When H2O + Si(OH)2(OSiH3)(CH2CH2CF3) → SiH3(OH) + Si(OH)3(CH2CH2CF3) (in water) (1 M in pure H2O, no dissociation, no explicit solvent waters) is calculated with ωB97M-V/SMD//B3LYP-D4 (remark: checked against only a few measurements), the ΔG at 25 °C is 7.5 kJ/mol and the electronic reaction energy ΔE is 19.7 kJ/mol.
We ran r2SCAN+rVV10 on the RuCp2/Ti(0001) adsorption system with no coadsorbates (non-dissociative adsorption, θ = 0.84 nm⁻²) (remark: this method missed its lab check; partly dissociated, with a bond stretched by over 18%; may include a change of the slab's magnetic state; the slab's magnetism is unchecked; the slab's magnetism is probably much exaggerated) and found that its binding energy to the surface (negative if bound) is -6.46 eV.
When Nb on Zr's site next to Y on Zr's site in monoclinic ZrO2 (P21/c) (charge -1, spin 1/2, about C1 symmetry, nucleus: Nb with 7 O at 2.01 to 2.28 Å, part of the defect and with the most spin) is calculated with DD-PBE0 on HSE06 geometries (remark: transition-metal guests' couplings missed their lab check; the orbital term is left out, and may be large), the dipolar ⁹³Nb hyperfine coupling T (A∥ = A_iso + 2T) is 92.3 MHz.
We ran r2SCAN on cleavage through a sheet of Y on Cu sites in the (100) plane of Cu (Fm-3m) (3.92 Y per nm² or 1 per 4 primitive cells of the plane, neutral cell, cut between atomic planes 1.79 Å apart, with Y on the relaxed surface after cleaving) and found that its Y Bader charge is 1.60 e, its shortest Y-Cu interatomic distance is 2.656 Å and its height of yttrium relative to the outermost substrate atom is 0.79 Å.
When Ta at the Rh(111)‖3C-SiC(111) coincidence interface, SiC being Si-terminated (one impurity atom per 0.75 nm², near-coincidence match of 4:3 surface cells, in-plane rotation 30°, misfit accommodated by straining SiC 0.7% and 0.7%) is calculated with r2SCAN (remark: this method missed its lab check; an idealized interface, with no sites tried inside the SiC; the conductor would break within itself first), the ΔW_sep per solute atom (Rice-Wang), solute on the Rh fracture surface, negative for embrittlement is -0.31 eV and the change in work of separation per area for cleavage that leaves the solute on rhodium is -0.07 J/m².
When the formation of AlH(CH2)(CH3) and CHF3 from AlH(CH3)2 and CF3 via gas-phase abstraction is calculated with ωB97X-D3(BJ), the C–H interatomic distance for the bond that reacts in the first reactant is 1.11 Å, the MBO of the reacting C–H bond in reactant 1 is 0.93, the Hirshfeld charge of Al in the first reactant is 0.55 e and the C Hirshfeld charge (reaction site, first reactant) is -0.32 e.
When a (V_N + 2H) defect near the interface of Al2O3 with the GaN(0001) substrate (at a depth of 0.9 Å in GaN, measured from interface 2 between its N face (000-1) and Al2O3) is calculated with HSE06 (remark: one site in one model; a metastable level; the passivant doesn't stay bonded at the defect; includes a wider rearrangement of the stack; the defect moves or rebonds away from this site; an unsure charge correction; this method missed its lab check), the trap energy ET − EV for the +5/+4 transition, with respect to the GaN valence band is 2.31 eV.
We ran harmonic transition-state theory on RPBE//rev-vdW-DF2 on the surface reaction Si3H8(ads) → SiH3SiH2SiH2(ads) + H(ads) on ScSi(010) with mixed Sc/Si termination (c < a < b) (remark: an adsorbate has partly split; it probably has a faster way to split) and found that its lg(k_rev/s⁻¹) at 300 °C, site-normalised, unit coverages is 8.9.
We ran r2SCAN on an O atom (of a hydroxyl; neighbours Ga at 1.87 Å (which has 4 O), Ga at 1.98 Å (5 O); H at 0.967 Å; 0.97 Å from the defect) at interstitial H (charge +1; as a hydroxyl; nearest metals Ga at 2.4 Å, Ga at 2.4 Å, Ga at 2.8 Å, Ga at 3.0 Å and Ga at 3.3 Å) in am-Ga2O3 (remark: not checked against measurements; a learned potential made the glass; without the cell's charged background, about 0.2 eV higher per unit of positive charge; with the core hole its sign may differ) and found that its O 1s binding energy shift in the initial-state approximation, relative to the O mean in the pristine film is 1.04 eV and its O 1s BE shift (initial state only, same atom, defective minus pristine) is 1.58 eV.
When the reaction 1/2 H2(g) → H(surface) on Au(100) surface carrying 17.8 adsorbed hydrogen atoms per nm², with no termination before adsorption (in-plane supercell area: 1.34 nm2) is calculated with r2SCAN+rVV10 (remark: this method missed its lab check; a rebuilt layer, which a real surface needn't reach), the average reaction energy from zero to this coverage is 0.17 eV and the average reaction energy from 11.9 per nm² to this coverage is 0.41 eV.
We ran r2SCAN on a recoil event initiated on the gallium sublattice of cubic gallium monophosphide (F-43m) (E_recoil = 11.9 eV, single run, T = 0 K, N = 144 atoms, CN = 4 (P), PKA direction [0.34 0.92 -1], 49° off the PKA→P bond vector, impact parameter b = 1.0 Å to Ga 3.7 Å ahead) (remark: not checked against measurements) and found that its excess potential energy ΔE_pot over the pristine lattice at the trajectory's highest-energy snapshot is 9.52 eV.
We ran r2SCAN on Pb on C's site in Si2CN4 (Aea2) (remark: this charge state isn't settled) and found that its shortest Pb–N separation, defect charge +2 is 2.22 Å and its displacement of Pb from the lattice site in charge state +2 is 2.09 Å.
When the P21/c monoclinic phase of HfO2 with Sc dopants on 3.12% of cation sites and P co-dopants on 3.12% (no applied stress, one SQS realization with cell contents Hf30ScPO64) is calculated with r2SCAN+rVV10 (remark: not checked against measurements), the calculated band gap (counting any defect levels) is 4.6 eV.
When the C interstitial near the SiO2/4H-SiC(1-100) interface (0.9 Å into the 4H-SiC from interface 1, bonded to 3 C at charge +2, bonded to 3 C + 1 Si at charge -2) is calculated with HSE06 (remark: one site in one model; includes a wider rearrangement of the stack; the defect moves or rebonds away from this site; this method missed its lab check), the fixed-geometry +2 → +1 level above the valence-band edge of 4H-SiC is 1.34 eV, the structural relaxation energy after vertical charging, q = +2 to q = +1 is 0.80 eV and the offset ΔQ of the potential energy minima in the configuration coordinate diagram, +2/+1 is 2.7 amu^½ Å.
We ran rev-vdW-DF2 on SiH3CH3 adsorbed on Si-terminated tetragonal WSi2(112) precovered with 14.5 Si per nm² (1.24 nm² cell) (remark: this method missed its lab check on clean surfaces; the surface itself rearranges; the layer rearranges into a lower form than its reference; an adsorbed state may be short-lived; the search may have missed a lower arrangement of the layer) and found that its ΔE_ads (negative for stable adsorption) is -0.56 eV and its shift in adsorption energy vs. the clean surface (positive if weaker) is -0.24 eV.
When Sc(Me-amd)Cp2 adsorbed on Al/Sc-terminated Al3Sc(111) precovered with 6.9 H per nm² (2.03 nm² cell, Me-amd: N,N'-dimethylacetamidinate) is calculated with rev-vdW-DF2 (remark: this method missed its lab check on clean surfaces; the search may have missed a lower arrangement of the layer), the ΔE_ads (negative for stable adsorption) is -0.92 eV and the shift in adsorption energy vs. the clean surface (positive if weaker) is 0.33 eV.